formula & space group & method & Ac 6d PDOS per atom integrated over occupied states & Ac 5f PDOS per atom integrated over occupied states & occupied Ac 5f band center relative to the valence band maximum [eV] & Cl 3p PDOS per atom integrated over occupied states & occupied Cl 3p band center relative to the valence band maximum [eV] \\
\hline
NaCaAcCl6 & #163 & r²SCAN+rVV10 & 1.5 & 0.4 & -1.04 & 5.6 & -1.12 \\